First-principles data

| Formula | Symmetry | Method | Result |
|---|---|---|---|
| Y<sub>6</sub>PdSb<sub>2</sub> | P-62m, No. 189 | r²SCAN+rVV10 | mean Bader charge (Y) 1.26 e; mean Bader charge (Pd) -3.11 e; mean Bader charge (Sb) -2.24 e |
| Pd<sub>2</sub>IrS<sub>2</sub> | Ibam, No. 72 | r2SCAN | mean Bader charge (Pd) 0.21 e; mean Bader charge (Ir) 0.21 e; mean Bader charge (S) -0.32 e |
| Ca<sub>5</sub>Ag<sub>2</sub>Sn<sub>5</sub> | C2/m, No. 12 | r2SCAN | mean Bader charge (Ca) 1.36 e; mean Bader charge (Ag) -0.70 e; mean Bader charge (Sn) -1.08 e |
| Hf3ZnN | C2/m | r2SCAN | mean Bader charge (Hf) 1.07 e; mean Bader charge (Zn) -1.22 e; mean Bader charge (N) -2.00 e |
| IrPSe | P2<sub>1</sub>/c, No. 14 | r2SCAN | mean Bader charge (Ir) 0.03 e; mean Bader charge (P) 0.22 e; mean Bader charge (Se) -0.26 e |
| Ta2W3Mo2 | R-3m | r2SCAN | mean Bader charge (Ta) 0.70 e; mean Bader charge (W) -0.33 e; mean Bader charge (Mo) -0.20 e |
| ZrTaIr6 | P4/mmm | r2SCAN | mean Bader charge (Zr) 1.86 e; mean Bader charge (Ta) 1.80 e; mean Bader charge (Ir) -0.61 e |
| CuMg<sub>6</sub>ZnO<sub>8</sub> | P4/mmm, No. 123 | r²SCAN+U | mean Bader charge (Cu) 1.18 e; mean Bader charge (Mg) 1.75 e; mean Bader charge (Zn) 1.31 e; mean Bader charge (O) -1.62 e |
| CaIn2SnO6 | R3 | r2SCAN | mean Bader charge (Ca) 1.60 e; mean Bader charge (In) 1.94 e; mean Bader charge (Sn) 2.53 e; mean Bader charge (O) -1.33 e |
| Ni<sub>8</sub>Si<sub>2</sub>As | C2/m, No. 12 | r2SCAN | mean Bader charge (Ni) -0.12 e; mean Bader charge (Si) 0.59 e; mean Bader charge (As) -0.22 e |
| LaInBr | R-3m, No. 166 | r²SCAN+rVV10 | mean Bader charge (La) 1.62 e; mean Bader charge (In) -0.86 e; mean Bader charge (Br) -0.77 e |
| LaNiIr | P-6m2, No. 187 | r2SCAN | mean Bader charge (La) 1.59 e; mean Bader charge (Ni) -0.35 e; mean Bader charge (Ir) -1.24 e |
| Ba2CrThTe7 | Pnma | r²SCAN+rVV10 | mean Bader charge (Ba) 1.43 e; mean Bader charge (Cr) 1.02 e; mean Bader charge (Th) 1.99 e; mean Bader charge (Te) -0.84 e |
| EuGdAgTe<sub>3</sub> | P2<sub>1</sub>/m, No. 11 | r²SCAN+rVV10 | mean Bader charge (Ag) 0.02 e; mean Bader charge (Eu) 1.43 e; mean Bader charge (Gd) 1.73 e; mean Bader charge (Te) -1.06 e |
| K<sub>3</sub>InF<sub>6</sub> | Pn-3, No. 201 | r2SCAN | mean Bader charge (K) 0.90 e; mean Bader charge (In) 2.17 e; mean Bader charge (F) -0.81 e |
| LaYNiRh | Amm2, No. 38 | r2SCAN | mean Bader charge (La) 1.21 e; mean Bader charge (Y) 1.56 e; mean Bader charge (Ni) -1.14 e; mean Bader charge (Rh) -1.63 e |
| Ta<sub>2</sub>NiTe<sub>6</sub> | C2/m, No. 12 | r²SCAN+rVV10 | mean Bader charge (Ni) 0.09 e; mean Bader charge (Ta) 1.36 e; mean Bader charge (Te) -0.47 e |
| C3H11NO7P2Zn | P-1 | r²SCAN+rVV10 | mean Bader charge (N) -1.08 e; mean Bader charge (H) 0.29 e; mean Bader charge (Zn) 1.41 e; mean Bader charge (C) -0.17 e; mean Bader charge (P) 3.69 e; mean Bader charge (O) -1.48 e |
| pyrochlore ruthenate Eu<sub>2</sub>Ru<sub>2</sub>O<sub>7</sub> | - | r2SCAN | mean Bader charge (Eu) 2.01 e; mean Bader charge (Ru) 1.95 e; mean Bader charge (O) -1.13 e |
| La<sub>2</sub>Se<sub>2</sub>S | Cmc2<sub>1</sub>, No. 36 | r²SCAN+rVV10 | mean Bader charge (La) 1.86 e; mean Bader charge (Se) -1.24 e; mean Bader charge (S) -1.24 e |
| ZrMn<sub>5</sub>Al<sub>7</sub> | Cm, No. 8 | r2SCAN | mean Bader charge (Zr) 1.41 e; mean Bader charge (Mn) -0.92 e; mean Bader charge (Al) 0.46 e |
| CaScAs | I4/mmm, No. 139 | r2SCAN | mean Bader charge (Ca) 1.35 e; mean Bader charge (Sc) 0.79 e; mean Bader charge (As) -2.15 e |
| YZrMn4Ge4 | P4/mmm | r2SCAN | mean Bader charge (Y) 1.69 e; mean Bader charge (Zr) 1.52 e; mean Bader charge (Mn) 0.40 e; mean Bader charge (Ge) -1.20 e |
| AuSnPSe3 | P-1 | r²SCAN+rVV10 | mean Bader charge (Au) -0.05 e; mean Bader charge (Sn) 0.95 e; mean Bader charge (P) 0.35 e; mean Bader charge (Se) -0.42 e |